DFT results

* MnFeNi2 (space group Pmmm): GGA-PBEsol largest Mn–ligand distance in the first coordination shell 2.500 Å
* Sc2Sb2S3Se3 (space group R3m), at 1 GPa: optB88-vdW directionally averaged hole effective mass (harmonic mean) 0.955 m_e